DFT results

* film of RbLuO2(10-14) (R-3m) on Sr2ZnN2(110) (I4/mmm): r2SCAN+rVV10 work of separation 0.58 J m-2, d_min (film–substrate) 2.51 Å, dipole-induced potential shift at the interface -1.04 eV
* SrO(001) covered by Pt(111): r2SCAN+rVV10 (remark: this method failed a lab check: a work of adhesion's change between two substrates) work of separation 1.18 J m-2, interfacial work of adhesion (bounded above by 2γ of the metal) 1.18 J m-2, wetting angle θ 116 degrees
* film of BaNbO3(110) (Pm-3m) on V3B2(201) (P4/mbm): r2SCAN+rVV10 work of separation 2.68 J m-2, d_min (film–substrate) 1.90 Å, work function difference (BaNbO3 minus V3B2) -1.59 eV
* Sr-terminated SrHfO3(010) covered by K(110): r2SCAN+rVV10 (remark: this method failed a lab check: a work of adhesion's change between two substrates) work of separation 0.37 J m-2, interfacial work of adhesion (bounded above by 2γ of the metal) 0.26 J m-2, wetting angle θ 0 degrees
* film of CoGe(110) (C2/m) on CuAl2(110) (I4/mcm): r2SCAN+rVV10 work of separation 3.44 J m-2, d_min (film–substrate) 2.26 Å, work function difference (CoGe minus CuAl2) 0.37 eV
* film of Ta2AlC(0001) (P63/mmc) on CoSi(111) (P213): r2SCAN+rVV10 work of separation 5.22 J m-2, d_min (film–substrate) 2.54 Å, work function difference (Ta2AlC minus CoSi) 0.01 eV
* film of PtSe2(0001) (P-3m1) on TaN(11-20) (P-6m2): r2SCAN+rVV10 work of separation 1.75 J m-2, d_min (film–substrate) 2.34 Å, work function difference (PtSe2 minus TaN) 0.31 eV
* Fm-3m CaTe(100) on P-3m1 MgCl2(0001): r2SCAN+rVV10 work of separation 0.18 J m-2, d_min (film–substrate) 3.89 Å, dipole-induced potential shift at the interface 0.19 eV
* film of InSe(0001) (R3m) on InN(0001)A (P63mc): r2SCAN+rVV10 work of separation 0.80 J m-2, d_min (film–substrate) 1.95 Å, dipole-induced potential shift at the interface 0.84 eV
* I41/amd Sn(110) on R3m MoS2(0001): r2SCAN+rVV10 (remark: this method failed a lab check: work of separation) work of separation 0.38 J m-2
* tetragonal zirconia-structured HfO2(001) covered by RuAl(110): r2SCAN+rVV10 (remark: this method failed a lab check: a work of adhesion's change between two substrates) work of separation 1.52 J m-2, interfacial work of adhesion (bounded above by 2γ of the metal) 1.52 J m-2, wetting angle θ 116 degrees
* film of Sb2Se3(100) (Pnma) on Ga2AsP(100) (P-4m2) [zincblende (110)]: r2SCAN+rVV10 work of separation 0.39 J m-2, d_min (film–substrate) 2.61 Å, dipole-induced potential shift at the interface -0.65 eV